Calculated properties

## amorphous 2:3:1 indium-gallium-zinc oxide, Ga atom (bonded to 5 O; 3.58 Å from the defect) at interstitial H (charge -1; as H on metal; nearest metals Zn at 1.6 Å, Zn at 1.8 Å, In at 2.6 Å, Ga at 3.1 Å and Ga at 3.4 Å)
HSE06 on r2SCAN geometries results
remark: such values missed their lab check; a learned potential made the glass; usually not the lowest form at this charge; includes a lasting rearrangement of the glass
C_Q(⁷¹Ga): 16.4 MHz

## amorphous In-Ga oxide (In:Ga = 1:2), Ga atom (bonded to 4 O; to 5 O without the defect; 2.35 Å from the defect) at interstitial H (charge -1; as a hydroxyl; nearest metals Ga at 2.4 Å, Ga at 2.4 Å, Ga at 2.5 Å, Ga at 2.7 Å and In at 2.9 Å)
HSE06 on r2SCAN geometries results
remark: such values missed their lab check; a learned potential made the glass; metals trap two of the electrons, and in HSE06 such forms are almost never as stable as charge +1; includes a lasting rearrangement of the glass
C_Q(⁷¹Ga): -23.6 MHz

## Ga-Zn-O in the amorphous phase (Ga:Zn at. ratio 2:1), Ga atom (neighbours O at 1.80, 1.85, 1.88 and 1.93 Å; nearest metal Ga at 2.76 Å; 2.39 Å from the defect) at an O vacancy (charge +2; the missing O was bonded to 2 Ga and 1 Zn; nearest metals Ga at 2.0 Å, Ga at 2.4 Å, Zn at 2.9 Å, Ga at 3.0 Å and Zn at 3.7 Å)
LAK on r2SCAN geometries results
remark: such values missed their lab check; a learned potential made the glass; includes a lasting rearrangement of the glass
C_Q(⁷¹Ga): -17.1 MHz
ηQ: 0.85

## amorphous Ga-Zn oxide (Ga:Zn = 5:1), Ga atom (bonded to 4 O at 1.79 to 1.91 Å), defect-free, quenched sample 3
LAK on r2SCAN geometries results
remark: such values missed their lab check; a learned potential made the glass
C_Q(⁷¹Ga): -23.7 MHz

## amorphous 3:2:1 indium-gallium-zinc oxide, Ga atom (bonded to 4 O; 3.45 Å from the defect) at interstitial H (charge -1; as H on metal; nearest metals Zn at 1.7 Å, In at 2.0 Å, Ga at 3.0 Å, In at 3.3 Å and Zn at 3.4 Å)
LAK on r2SCAN geometries results
remark: such values missed their lab check; a learned potential made the glass; usually not the lowest form at this charge; includes a lasting rearrangement of the glass
C_Q(⁷¹Ga): -21.8 MHz

## Ga-Zn-O in the amorphous phase (Ga:Zn at. ratio 1:1), Ga atom (bonded to 4 O; 2.86 Å from the defect) at an O vacancy holding two H (charge +2; as one H on metal and a hydroxyl; the missing O was bonded to 2 Ga and 1 Zn; nearest metals Ga at 1.8 Å, Zn at 2.2 Å, Ga at 2.9 Å, Zn at 3.1 Å and Ga at 3.2 Å)
HSE06 on r2SCAN geometries results
remark: such values missed their lab check; a learned potential made the glass
C_Q(⁷¹Ga): -27.0 MHz

## amorphous-phase Ga2O3, Ga atom (bonded to 4 O; to 5 O without the defect; 2.46 Å from the defect) at an O vacancy (charge +2; the missing O was bonded to 3 Ga; nearest metals Ga at 1.8 Å, Ga at 2.5 Å, Ga at 2.5 Å, Ga at 2.5 Å and Ga at 3.1 Å)
LAK on r2SCAN geometries results
remark: such values missed their lab check; a learned potential made the glass; includes a lasting rearrangement of the glass
C_Q(⁷¹Ga): 19.5 MHz

## In-Ga-O in the amorphous phase (In:Ga at. ratio 2:1), Ga atom (bonded to 4 O at 1.85 to 1.92 Å), defect-free, quenched sample 5
LAK on r2SCAN geometries results
remark: such values missed their lab check; a learned potential made the glass
C_Q(⁷¹Ga): 18.9 MHz

## Ga-Zn-O in the amorphous phase (Ga:Zn at. ratio 1:5), Ga atom (bonded to 4 O; 3.33 Å from the defect) at interstitial H (charge -1; as a hydroxyl; nearest metals Zn at 2.3 Å, Zn at 2.4 Å, Zn at 2.5 Å, Ga at 2.5 Å and Zn at 2.7 Å)
HSE06 on r2SCAN geometries results
remark: such values missed their lab check; a learned potential made the glass; metals trap two of the electrons, and in HSE06 such forms are almost never as stable as charge +1; includes a lasting rearrangement of the glass
C_Q(⁷¹Ga): -17.2 MHz

## Ga-Zn-O in the amorphous phase (Ga:Zn at. ratio 1:2), Ga atom (bonded to 4 O; 3.41 Å from the defect) at an O vacancy (charge 0; the missing O was bonded to 1 Ga and 2 Zn; nearest metals Zn at 1.3 Å, Ga at 1.6 Å, Zn at 2.2 Å, Zn at 3.4 Å and Ga at 3.4 Å)
r²SCAN results
remark: such values missed their lab check; a learned potential made the glass
C_Q(⁷¹Ga): -10.6 MHz
ηQ: 0.82

## amorphous In-Ga-Zn oxide (In:Ga:Zn = 3:1:1), Ga atom (bonded to 5 O; 3.70 Å from the defect) at an O vacancy with one H 3.9 Å away (charge +1; as H on metal; the missing O was bonded to 1 In and 3 Zn; the metals nearest to the vacant site are Zn at 2.0 Å, Zn at 2.1 Å, Zn at 2.4 Å, In at 2.5 Å and In at 3.0 Å)
r²SCAN results
remark: such values missed their lab check; a learned potential made the glass
C_Q(⁷¹Ga): 14.9 MHz
ηQ: 0.59

## In-Ga-O in the amorphous phase (In:Ga at. ratio 1:5), Ga atom (bonded to 4 O; 3.13 Å from the defect) at interstitial H (charge -1; as a hydroxyl; nearest metals Ga at 2.6 Å, Ga at 2.7 Å, Ga at 2.8 Å, Ga at 2.9 Å and Ga at 3.0 Å)
HSE06 on r2SCAN geometries results
remark: such values missed their lab check; a learned potential made the glass; metals trap two of the electrons, and in HSE06 such forms are almost never as stable as charge +1; includes a lasting rearrangement of the glass
C_Q(⁷¹Ga): 15.8 MHz

## amorphous 1:4:1 indium-gallium-zinc oxide, Ga atom (bonded to 6 O; 3.83 Å from the defect) at an O vacancy holding one H (charge -1; as H on metal; the missing O was bonded to 2 Ga; nearest metals Ga at 1.9 Å, Ga at 2.3 Å, Zn at 2.6 Å, Ga at 2.9 Å and Zn at 3.0 Å)
r²SCAN results
remark: such values missed their lab check; a learned potential made the glass; metals trap two of the electrons, and in HSE06 such forms are almost never as stable as charge +1; the sign means little, as η is near 1
C_Q(⁷¹Ga): -14.4 MHz
ηQ: 0.92

## amorphous 5:1:6 indium-gallium-zinc oxide, Ga atom (bonded to 4 O; 3.74 Å from the defect) at an O vacancy holding one H (charge +1; as H on metal; the missing O was bonded to 4 Zn; nearest metals Zn at 1.9 Å, Zn at 1.9 Å, Zn at 1.9 Å, Zn at 2.2 Å and Ga at 3.4 Å)
LAK on r2SCAN geometries results
remark: such values missed their lab check; a learned potential made the glass
C_Q(⁷¹Ga): -9.6 MHz

## amorphous In-Ga oxide (In:Ga = 1:1), Ga atom (bonded to 5 O; to 4 O without the defect; 3.79 Å from the defect) at an O vacancy with one H 3.3 Å away (charge -1; as H on metal; the missing O was bonded to 1 In and 2 Ga; the metals nearest to the vacant site are In at 1.5 Å, Ga at 1.7 Å, Ga at 2.7 Å, Ga at 3.5 Å and In at 3.7 Å)
HSE06 on r2SCAN geometries results
remark: such values missed their lab check; a learned potential made the glass; metals trap two of the electrons, and in HSE06 such forms are almost never as stable as charge +1
C_Q(⁷¹Ga): -10.2 MHz

## amorphous In-Ga-Zn oxide (In:Ga:Zn = 1:3:2), Ga atom (neighbours O at 1.86, 1.88 and 1.92 Å; H at 1.57 Å; nearest metal Zn at 2.85 Å; 1.57 Å from the defect) at an O vacancy holding two H (charge 0; as two H on metals; the missing O was bonded to 2 Ga and 2 Zn; nearest metals Zn at 1.9 Å, Ga at 2.0 Å, Ga at 2.1 Å, Zn at 2.4 Å and Zn at 3.4 Å)
LAK on r2SCAN geometries results
remark: such values missed their lab check; a learned potential made the glass
C_Q(⁷¹Ga): 22.6 MHz
ηQ: 0.86

## amorphous 4:1:1 indium-gallium-zinc oxide, Ga atom (neighbours O at 1.80, 1.83 and 1.90 Å; H at 1.69 Å; nearest metal Zn at 2.87 Å; 1.6 Å from the defect) at an O vacancy holding one H (charge +1; as H on metal; the missing O was bonded to 2 In, 1 Ga and 1 Zn; nearest metals Ga at 1.6 Å, Zn at 2.1 Å, In at 2.4 Å, In at 2.5 Å and Ga at 3.2 Å)
HSE06 on r2SCAN geometries results
remark: such values missed their lab check; a learned potential made the glass
C_Q(⁷¹Ga): 24.2 MHz
ηQ: 0.77

## amorphous 1:2:1 indium-gallium-zinc oxide, Ga atom (bonded to 4 O; 3.90 Å from the defect) at an O vacancy holding one H (charge -1; as H on metal; the missing O was bonded to 1 In and 2 Ga; nearest metals Ga at 1.9 Å, Ga at 1.9 Å, Zn at 3.0 Å, Ga at 3.1 Å and Ga at 3.2 Å)
LAK on r2SCAN geometries results
remark: such values missed their lab check; a learned potential made the glass; it may ionize in a larger cell; metals trap two of the electrons, and in HSE06 such forms are almost never as stable as charge +1; includes a lasting rearrangement of the glass
C_Q(⁷¹Ga): 11.6 MHz

## amorphous 2:1:2 indium-gallium-zinc oxide, Ga atom (bonded to 4 O; to 5 O without the defect; 3.55 Å from the defect) at an O vacancy (charge +2; the missing O was bonded to 2 In and 1 Zn; nearest metals In at 1.7 Å, In at 2.4 Å, Zn at 2.8 Å, Ga at 3.1 Å and Zn at 3.5 Å)
LAK on r2SCAN geometries results
remark: such values missed their lab check; a learned potential made the glass
C_Q(⁷¹Ga): -16.8 MHz